Computed values

La₃As₂P in P3̄m1
functional: r²SCAN
formation energy: -1.84 eV per atom

SrCa₃Ge₂O₈ in Pm
functional: r²SCAN
hole effective mass (harmonic mean over directions): 2.311 m_e

NbPt₂ in I4/mmm
functional: optB86b-vdW
electronic DOS in a window of about ±0.2 eV centered on the Fermi energy: 0.486 states/eV per atom
average Fermi velocity: 4.637 10⁵ m/s

La₃Zn₂Ge in P4/mmm
functional: r²SCAN
electronic DOS in a window of about ±0.2 eV centered on the Fermi energy: 0.979 states/eV per atom
direction-averaged ω_p: 3.629 eV
ab-plane unscreened plasma frequency: 3.998 eV
ħω_p,c: 2.747 eV
product of resistivity and electron mean free path, averaged over directions: 14.67 10⁻¹⁶ Ω m²
basal-plane ρλ: 11.96 10⁻¹⁶ Ω m²